4H-SiC (P63mc), C on Si's site next to vanadium (V, which isn't a vacancy) on Si's site, 4H polytype, charge 0, spin 1/2, on the quasi-cubic site of Si and the quasi-cubic site of Si, about C1 symmetry, nucleus: C with 4 C at 1.62 to 1.67 Å, part of the defect, 3.07 Å from the atom with the most spin / hybrid DFT (HSE06) / smallest-magnitude principal component of the carbon-13 HFC tensor: 20.0 MHz / ¹³C hyperfine tensor eigenvalue with the second-largest absolute value: 20.3 MHz / largest-magnitude principal component of the carbon-13 HFC tensor: 25.2 MHz / core-polarization contribution to the ¹³C isotropic hyperfine coupling constant: -1.28 MHz